{"compound": "Hf4Zr16O37S", "space_group": "P1, no. 1", "method": "DD-r2SCANH with spin-orbit coupling", "theoretical band gap [eV]": 2.06}